DFT results

1. CH<sub>3</sub>C(C)NCCHN* dissociation into CH<sub>3</sub>C(C)NC* and HCN* on the Al/Co-terminated CoAl(110) surface: r²SCAN+rVV10//rev-vdW-DF2 (remark: the same calculation in rev-vdW-DF2 missed its lab check; the energy of spin polarization is rev-vdW-DF2's; the slab's lower magnetic state isn't used) activation energy from the adsorbed reactant 1.28 eV
2. amorphous SiO2 with 4.1 OH per nm², reaction O-H* + Hf(NMe2)4 → O-Hf(NMe2)3* + HNMe2 (Hf(NMe2)4 = tetrakis(dimethylamido)hafnium) at a full inhibitor layer of HCOOH (bound by HCOOH + OH* → CHO2* + H2O; 4.1 per nm²), less one molecule per cell,, 1.45 nm² cell: optB88-vdW//r²SCAN+rVV10 (remark: not checked against measurements; one patch of a glass that a learned potential made; the slab has a lower form) reaction energy from the separated reactants to the adsorbed products -2.25 eV, reaction energy to the fully separated products, referenced to the separated reactants -1.72 eV
3. carbon–iridium neutral-atom pair in isolation, lowest electronic state found, relative to the separate atoms: scalar-relativistic r²SCAN (remark: not checked against measurements; lacks spin-orbit coupling, which matters here) interaction energy ΔE<sub>int</sub> at 1.4 Å -4.589 eV
4. the aqueous cleavage of the Ge-Ge bond of Ge(GeH3)(OH)2-GeH3 (a cluster model of germanium) by H3PO4, 3 further explicit waters, etchant at 1 mol/L, associative path: PBE0-D3(BJ)/SMD//B3LYP-D4 (remark: this method missed its lab check; the change with temperature is unreliable; ωB97M-V's barriers for Ge and SiGe are far above those from measured etch rates) log10 of the Eyring rate constant per bond (s⁻¹) at 80 °C and 1 M etchant -8.9, log10 of the Eyring rate constant per bond (s⁻¹) at 160 °C and 1 M etchant -7.1
5. otherwise H-saturated Si(001)(2×1), reaction SiCl4(g) → SiCl3* + Cl* (dissociative adsorption) at the two atoms of one dimer (bare Ge and bare Ge), 2.36 nm² cell: HSE06-D3(BJ)//r²SCAN+rVV10 (remark: not checked against measurements) E<sub>ads</sub> before reaction (negative = bound) -0.59 eV, overall reaction energy, from the separated reactants to the product -2.08 eV
6. α-gallium nitride, vacancy–In defect pair (V<sub>Ga</sub>–In<sub>Ga</sub>), in the lowest form on its migration path: DFT (r2SCAN) (remark: a rival form or path lies close; not checked against measurements) lowest principal value of the force dipole tensor at defect charge q = -3, Fermi level at the top of the valence band (positive when it dilates the crystal) 11.5 eV, second-largest principal value of the elastic dipole tensor P<sub>ij</sub> at q = -3 with the Fermi level at the valence band edge (positive sign for expansion) 12.0 eV, P<sub>max</sub>(q = -3, E<sub>F</sub> = E<sub>VBM</sub>), largest eigenvalue of the elastic dipole tensor (positive = expansion) 18.4 eV
7. gas-phase DEA reaction RuBr<sub>4</sub> + e⁻ → RuBr<sub>3</sub> + Br⁻: ωB97M-V//ωB97X-D3(BJ) (remark: not checked against measurements) 0 K thermochemical threshold energy -1.35 eV
8. amorphous 1:3:6 indium-gallium-zinc oxide, Zn atom (bonded to 4 O; 2.85 Å from the defect) at interstitial H (charge +1; as a hydroxyl; nearest metals Ga at 2.4 Å, In at 2.6 Å, In at 2.6 Å, Zn at 2.7 Å and Zn at 2.9 Å): HSE06 on r²SCAN geometries (remark: such values missed their lab check; a learned potential made the glass) ⁶⁷Zn NQCC (C_Q) -21.9 MHz
9. glassy Ga<sub>2</sub>O<sub>3</sub>, Ga atom (neighbours O at 1.87, 1.89, 1.91, 1.95 and 1.96 Å; nearest metal Ga at 2.89 Å; 2.53 Å from the defect) at interstitial H (charge 0; as unbonded H; nearest metals Ga at 2.4 Å, Ga at 2.4 Å, Ga at 2.5 Å, Ga at 2.7 Å and Ga at 3.0 Å): HSE06 on r²SCAN geometries (remark: a learned potential made the glass; this form is never the stable one in HSE06) s-channel spin population in the atom's projector augmented-wave sphere -0.002 electrons, p spin population ρ<sub>p</sub> inside the atom's PAW sphere -0.003 electrons, spin-up minus spin-down d occupation in the atom's PAW sphere 0.001 electrons
10. non-crystalline In-Zn oxide of metal composition In:Zn = 1:5, O atom (neighbours In at 2.18 Å (which has 6 O), Zn at 2.18 Å (4 O), Zn at 2.20 Å (5 O), In at 2.31 Å (5 O), In at 2.34 Å (6 O); H at 2.30 Å; 2.3 Å from the defect) at interstitial H (charge 0; as H on metal; nearest metals Zn at 1.7 Å, Zn at 2.2 Å, Zn at 2.6 Å, In at 2.6 Å and Zn at 2.6 Å): HSE06 on r²SCAN geometries (remark: a learned potential made the glass; this form is never the stable one in HSE06) ¹⁷O isotropic hyperfine coupling constant -47.7 MHz, principal value of A(¹⁷O) with the smallest magnitude -25.0 MHz, ¹⁷O HFC tensor principal value of intermediate magnitude -25.1 MHz, principal value of A(¹⁷O) with the largest magnitude -93.1 MHz
11. amorphous HfO<sub>2</sub> with 6.7×10¹⁴ OH/cm², reaction O-H* + HfCl4 → O-HfCl3* + HCl at a full inhibitor layer of (dimethylamino)trimethylsilane (bound by SiMe3(NMe2) + H* → SiC3H9* + C2H7N; 2.5 per nm²), 1.19 nm² cell, gas at 10 Pa: transition-state theory on r²SCAN+rVV10 (remark: not checked against measurements; one patch of a glass that a learned potential made; with estimated vibrations) activation energy of the reaction from the adsorbed state, from the local Arrhenius slope at 250 °C 0.97 eV, lg(A/s⁻¹) for the forward reaction of the adsorbed reactant, T = 250 °C 13.1, log k (base 10, k in s⁻¹) for the surface reaction from the adsorbed state at 250 °C 3.7, lg(k<sub>rev</sub>/s⁻¹), T = 250 °C 8.4, log10 of the reaction probability at 250 °C -3.0
12. glassy InGaZnO<sub>4</sub>, In atom (with a share of the trapped electrons; neighbours O at 2.10, 2.13 and 2.14 Å; nearest metal In at 2.79 Å; 2.74 Å from the defect) at interstitial H (charge -1; as a hydroxyl; nearest metals Zn at 2.4 Å, Ga at 2.5 Å, Ga at 2.5 Å, In at 2.7 Å and Zn at 3.2 Å): r²SCAN ΔSCF (remark: not checked against measurements; a learned potential made the glass; metals trap two of the electrons, and in HSE06 such forms are almost never as stable as charge +1; includes a lasting rearrangement of the glass; without the cell's charged background, about 0.2 eV higher per unit of positive charge) ΔE<sub>B</sub>(In 3d) with respect to the pristine-film In average -0.27 eV
13. Pd<sub>2</sub>LaGe<sub>2</sub> in I4/mmm, r2SCAN structure: PBEsol + Boltzmann transport with a constant mean free path (remark: the same calculation in r2SCAN missed its lab check) ordinary Hall coefficient R<sub>0</sub> at 295 K in a weak field parallel to a (negative for electron-like carriers) 1.65 ×10⁻¹⁰ m³/C, low-field ordinary Hall coefficient R<sub>H</sub> at 295 K for B ∥ c -1.40 ×10⁻¹⁰ m³/C, ordinary R<sub>H</sub> at 295 K (low-field limit, directional average, negative if electron-like) 0.631 ×10⁻¹⁰ m³/C
14. SiCl<sub>3</sub>CH<sub>3</sub>* → CH<sub>3</sub>* + SiCl<sub>3</sub>* on the Si-terminated (10-11) surface of hexagonal MoSi<sub>2</sub>: RPBE//rev-vdW-DF2 (remark: not checked against measurements) surface reaction energy ΔE, each adsorbate in its own cell 0.09 eV
15. wurtzite AlN containing 33.3 at.% lanthanum relative to total cations, (0001) film at +1% biaxial strain, one quasi-random Al32La16N48 cell, single domain: DFT (r2SCAN) (remark: not checked against measurements) elastic constant C<sub>11</sub> 189 GPa, elastic constant C<sub>12</sub> 104 GPa, elastic constant C<sub>13</sub> 98 GPa, elastic constant C<sub>33</sub> 229 GPa, elastic constant C<sub>44</sub> 47 GPa
16. YAG (Y3Al5O12) in Ia-3d, Zn on Al's site, on the 24d site with 4 O neighbours at a mean 1.77 Å: DD-RSH-CAM (remark: the host's gap may be too wide; this method missed its lab check) (1−/0) thermodynamic transition level above the valence band edge 2.15 eV, (1−/0) thermodynamic transition level below the conduction band edge 5.94 eV
17. self-supporting (112)-cut sheet of tetragonal anatase (I41/amd) TiO<sub>2</sub> made up of 2 layers of cations, bare: HSE06 on r²SCAN+rVV10 geometries (remark: not checked against measurements; the film left that phase as it relaxed, and what it became depends on the search; the k-mesh can miss a band edge) ionisation energy (mean of both faces) 9.39 eV, EA (average of both surfaces) 4.17 eV, calculated E<sub>gap</sub> (counting any surface states) 5.21 eV
18. chlorine–molybdenum neutral-atom pair in isolation, lowest electronic state found, head-on collision, by centre-of-mass energy: scalar-relativistic CCSD(T) (remark: not checked against measurements) internuclear separation at closest approach for E = 1000 eV 0.548 Å, internuclear separation at closest approach for E = 3000 eV 0.3746 Å
19. V_O–H complex near the a-Al<sub>2</sub>O<sub>3</sub>/a-SiO<sub>2</sub> interface, 0.6 Å into the amorphous Al2O3 from interface 1: hybrid DFT (HSE06) (remark: one site in one model; the passivant doesn't stay bonded at the defect; its depth differs with its charge) integrated spin density in charge state +2 1 μB, distance from the H atom to its nearest bonded neighbor, O, in the +2 charge state 0.970 Å, IAO charge of the H atom, charge state +2 0.40 e, Hirshfeld spin moment of the Si atom carrying the most spin, charge state +2 0.62 μB
20. gas-phase reaction GeMe3(OMe) → GeMe2(OMe) + Me: a collision-limit estimate on CCSD(T)//PBE0-D3(BJ) (remark: not checked against measurements) upper-bound log10 k(p→∞) at 200 °C, with k in s⁻¹ -18.5, upper-bound log10 k(p→∞) at 300 °C, with k in s⁻¹ -12.1, upper-bound log10 k(p→∞) at 400 °C, with k in s⁻¹ -7.5
21. loss of one F atom from adsorbed AlFI<sub>2</sub> to the Al/Rh-terminated RhAl(110) surface, leaving AlI<sub>2</sub>* and F*: r²SCAN+rVV10//rev-vdW-DF2 (remark: the same calculation in rev-vdW-DF2 missed its lab check; only an estimate, as no saddle converged) apparent activation barrier, referenced to the gas-phase reactant -1.99 eV
22. YIr3B2 in P6/mmm, r2SCAN structure: LAK + Boltzmann transport with a constant relaxation time (remark: the same calculation in r2SCAN missed its lab check on Hall coefficients for a constant mean free path; so anisotropic that a polycrystal's value can lie far from the mean) ordinary Hall coefficient R<sub>0</sub> at 295 K in a weak field parallel to a (negative for electron-like carriers) 3.07 ×10⁻¹⁰ m³/C, low-field ordinary Hall coefficient R<sub>H</sub> at 295 K for B ∥ c -5.19 ×10⁻¹⁰ m³/C, ordinary R<sub>H</sub> at 295 K (low-field limit, directional average, negative if electron-like) 0.317 ×10⁻¹⁰ m³/C
23. pair of magnesium atoms replacing zinc at the 180-degree domain wall on (21-30) in wurtzite ZnO, an IDB* with a kink every 2½ cells, whose step moves those kinks, charge 0, defect at (0.333, 0.667, 0) and (-0.333, 0.333, -0.5) of the non-polar parent's cell, one defect per 89 Å² of wall: HSE06 on r²SCAN+rVV10 geometries (remark: not checked against measurements) E<sub>a</sub> for domain-wall motion past the defect (overall, easy direction) 0.506 eV, overall energy barrier for the domain wall to pass the defect, harder direction 0.507 eV, energy barrier for moving the defect-free domain wall over the same wall area 0.486 eV
24. P2O5-SiO2 glass with an atomic ratio Si:P of 8:1 (model composition Si<sub>32</sub>P<sub>4</sub>O<sub>74</sub>), reaction P-O + HF → P-F + H-O of one molecule with one P-O bond, at one 1.58 Å bond picked for a low transition state, with the attacked P bonded to 4 O, and the leaving O to 2 P at an angle of 132° to the bond: r²SCAN+rVV10 (remark: the glass is a bond-switching model) zero-point energy correction to the reaction energy (relative to the free gas and the empty glass) 0.11 eV